First-principles data

With DFT-r2SCAN, we obtain for fluorine on the oxygen site (3-fold site) in orthorhombic Rb₂H₂SeO₂Cl₄ (space group Cmc2₁) (1 out of 8) a substitution energy of -0.09 eV.